Computed values

With r2SCAN, we obtain for Y3RbF10 (Fm-3m) a rigidity modulus of 46.6 GPa, a Young's modulus of 120 GPa, a negative ratio of transverse to axial strain of 0.29, a density of 4.63 g/cm3, a bulk modulus of 95.7 GPa and a Ranganathan–Ostoja-Starzewski anisotropy index of 0.02.
Calculations on KMn2O9HP2 (P2_1/m) with r2SCAN+U yield a rigidity modulus of 34.1 GPa, a Young's modulus of 89.9 GPa, a negative ratio of transverse to axial strain of 0.32, a density of 3.24 g/cm3, a bulk modulus of 80.3 GPa and a Ranganathan–Ostoja-Starzewski anisotropy index of 2.5.
Calculations on SrPt2Au4 (I4/mmm) with r2SCAN yield a rigidity modulus of 36.1 GPa, a Young's modulus of 99.6 GPa, a negative ratio of transverse to axial strain of 0.38, a density of 15.7 g/cm3, a bulk modulus of 137 GPa and a Ranganathan–Ostoja-Starzewski anisotropy index of 1.2.
Calculations on YbPtIn (P-62m) with r2SCAN yield a rigidity modulus of 33.2 GPa, a Young's modulus of 89.1 GPa, a negative ratio of transverse to axial strain of 0.34, a density of 12.4 g/cm3, a bulk modulus of 93.6 GPa and a Ranganathan–Ostoja-Starzewski anisotropy index of 0.57.
With r2SCAN+rVV10, we obtain for C12H24Si3 (Fdd2) a rigidity modulus of 4.0 GPa, a Young's modulus of 10.4 GPa, a negative ratio of transverse to axial strain of 0.30, a density of 1.05 g/cm3, a bulk modulus of 8.4 GPa and a Ranganathan–Ostoja-Starzewski anisotropy index of 0.69.
Calculations on SnInF7 (P2_1/c) with r2SCAN yield a rigidity modulus of 37.9 GPa, a Young's modulus of 93.7 GPa, a negative ratio of transverse to axial strain of 0.24, a density of 5.07 g/cm3, a bulk modulus of 55.1 GPa and a Ranganathan–Ostoja-Starzewski anisotropy index of 1.4.
Calculations on Pd4NiMn3 (Fmmm) with r2SCAN yield a rigidity modulus of 65.4 GPa, a Young's modulus of 171 GPa, a negative ratio of transverse to axial strain of 0.31, a density of 9.44 g/cm3, a bulk modulus of 149 GPa and a Ranganathan–Ostoja-Starzewski anisotropy index of 1.1.
With r2SCAN, we obtain for ZrSr2F8 (C2/m) a rigidity modulus of 32.6 GPa, a Young's modulus of 83.3 GPa, a negative ratio of transverse to axial strain of 0.28, a density of 4.71 g/cm3, a bulk modulus of 52.9 GPa and a Ranganathan–Ostoja-Starzewski anisotropy index of 4.1.